DFT results

crystal, case, method, remark, result
amorphous phase of In-Ga-Zn-O with 1:1:2 cation stoichiometry, "O atom (neighbours Ga at 1.82 Å (which has 4 O), Ga at 1.86 Å (4 O), Zn at 2.03 Å (4 O)), defect-free, quenched sample 5, 1 eV broadening, energy scale calibrated to ZnO's measured peak", r2SCAN with half a core hole, not checked against measurements; a learned potential made the glass, absolute height of the 1st of 2 peaks in the oxygen K-edge absorption spectrum 1.73 Mb; O K-edge XAS intensity at the top of peak 2 of 2 (as a cross section) 0.46 Mb
product-side complex on the gas-phase ligand-exchange pathway from AlH(CH3)2 + BBr3 to AlH(CH3)Br + BBr2CH3, singlet, ωB97X-D3(BJ), -, Mayer bond order (MBO) of the additional H–B bond linking the reactants 0.59; Hirshfeld charge of the first reactant fragment 0.21 e
"HfO2:Y,Mo (12.5 and 6.25 cat%, respectively) in the monoclinic P21/c phase", "stress-free, one quasi-random Hf26Y4Mo2O64 cell", r2SCAN+rVV10, -, "average dynamical charge of Y, Born (transverse) 3.98 e; average dynamical charge of Hf, Born (transverse) 5.19 e; average dynamical charge of Mo, Born (transverse) 6.30 e; average dynamical charge of O, Born (transverse) -2.56 e"
(101)-oriented alpha-cristobalite SiO2 with 4.9 Q3 Si-OH surface sites per nm², "band of the Si-O stretch of OH bonded to Si (mixed with the motion of the slab's own bonds; 2 modes per cell) at the reacting site before the step O-HfCl3* + NH3 → O-HfCl2(NH2)* + HCl (earlier: HfCl4 binds at O-H and loses Cl as HCl), 1.6 nm² cell", r2SCAN+rVV10, such values missed their lab check in r2SCAN+rVV10, "position of the band's lowest-lying mode in the harmonic approximation 967 cm⁻¹; highest harmonic frequency in the band 988 cm⁻¹; ω_harm for an E-field along the surface normal 973 cm⁻¹; infrared absorption wavenumber (harmonic approx., in-plane field) 983 cm⁻¹"
amorphous phase of In-Ga-Zn-O with 1:4:1 cation stoichiometry, "O atom (bonded to 1 In and 2 Ga; 3.41 Å from the defect) at interstitial H (charge -1; as H on metal; nearest metals Zn at 1.8 Å, In at 1.9 Å, Ga at 2.9 Å, Zn at 2.9 Å and In at 3.1 Å)", LAK on r2SCAN geometries, such values missed their lab check; a learned potential made the glass; usually not the lowest form at this charge, ¹⁷O quadrupole coupling constant (C_Q) 5.45 MHz
wz-Zn0.67Mg0.33O alloyed with Se at an anion fraction of 2.08%, "stress-free, one quasi-random Zn32Mg16O47Se cell, lowest unconstrained path found for polarization reversal in 48 formula units", LDA, not checked against measurements, ΔE_sw (switching barrier) 61.2 meV per formula unit
"indium zinc oxide (amorphous, 1 In per 5 Zn)", "O atom (bonded to 1 In and 3 Zn at 1.96 to 2.35 Å), defect-free, quenched sample 6", LAK on r2SCAN geometries, such values missed their lab check; a learned potential made the glass, ¹⁷O quadrupole coupling constant (C_Q) -1.49 MHz
bimolecular gas-phase exchange MoO(CH3)Cl3 + Al(CH3)3 → MoO(CH3)2Cl2 + Al(CH3)2Cl, -, ωB97X-D3(BJ), -, Mo–C internuclear separation for the new bond in the first-listed product 2.16 Å; Mayer bond order (MBO) of the newly formed Mo–C bond in the first product 1.05; Hirshfeld atomic charge of molybdenum in product 1 0.80 e; r_Al–Cl (new bond in product 2) 2.11 Å; MBO(Al–Cl) for the new bond in the second product 1.14; Al Hirshfeld charge (product 2) 0.58 e
Ga dangling bond (backed by two As and one O) with added SH near the interface of Al2O3 on cation-terminated In0.5Ga0.5As(001), "0.3 Å into the In0.5Ga0.5As from interface 2, the lower cation-terminated (001) face of In0.5Ga0.5As against Al2O3", HISS, one site in one model; one charge is only metastable; a lower structure may be missing; the passivant also bonds to other atoms; the same calculation in HSE06 missed its lab check, (0/-1) charge transition level above the VBM of In0.5Ga0.5As 1.40 eV; (-1/-2) charge transition level above the VBM of In0.5Ga0.5As 1.63 eV
"indium gallium oxide (amorphous, 1 In per 2 Ga)", "O atom (bonded to 1 In and 2 Ga; 2.57 Å from the defect) at interstitial H (charge -1; as H on metal; nearest metals In at 1.8 Å, In at 2.0 Å, Ga at 2.7 Å, Ga at 2.9 Å and Ga at 3.0 Å)", LAK on r2SCAN geometries, "such values missed their lab check; a learned potential made the glass; usually not the lowest form at this charge; the sign means little, as η is near 1", ¹⁷O quadrupole coupling constant (C_Q) -5.02 MHz
V segregant at the N-terminated Cu(111)/WC-type TaN(0001) coincidence interface, "substituting for Cu on the interface plane, one solute atom per 0.66 nm², matched at 4:3 surface cells, rotated by 30°, TaN strained by -0.6% and -0.6%", r²SCAN, "not checked against measurements; an idealized interface, with no sites tried inside the TaN; the two sides sheared, so it depends on the coverage", "solute binding energy relative to a substitutional site in bulk Cu, negative if bound -2.68 eV"
H_i in the interfacial region of GeO2 on Ge(110), "1.8 Å into the amorphous GeO2 from interface 2, bonded to 1 O at charge +1, bonded to 1 O at charge -1", HSE06, "one site in one model; one charge is only metastable; the H stays a proton, with its electrons on the stack's own atoms; its depth differs with its charge; this method missed its lab check", "(+1/0) charge transition level above the Ge VBM 0.98 eV; trap level depth E_c − E_t for the +1/0 transition, relative to E_c of germanium -0.31 eV; E_t − E_v (+1/0), a-GeO2 4.35 eV; CTL (+1/0) depth below the a-GeO2 CBM 0.83 eV; (+1/-1) charge transition level above the Ge VBM 0.77 eV; trap level depth E_c − E_t for the +1/-1 transition, relative to E_c of germanium -0.10 eV"